Simulation summary

When the reaction O-BCl2* + NH3 → O-BCl(NH2)* + HCl (co-reactant's ligand exchange; following O-H* + BCl3 → O-BCl2* + HCl; the grafted B is bonded to one O of the surface) on α-cristobalite SiO2(101) surface with a single-silanol density of 4.9 nm⁻² (1.63 nm² cell) is calculated with r²SCAN+rVV10 (remark: not checked against measurements; other bonds change too), the energy of the separated products relative to the separated reactants is -0.36 eV.
We ran RPBE//rev-vdW-DF2 on the reaction BH3* + F* → BH2* + HF* on Ru(0001) (remark: not checked against measurements) and found that its energy change of the surface reaction, each species adsorbed on its own is 0.69 eV.